Calculated properties

According to MACE-MPA-0 (machine-learned potential), Cd2SnSiSb4 in I-42m has a lowest optical phonon at the zone centre (negative if imaginary) of 33.40 cm⁻¹.
At the SOGGA11 level, SrMo2Si2C in P4/mmm (remark: without LO-TO splitting) shows a highest zone-center phonon of 504 cm⁻¹.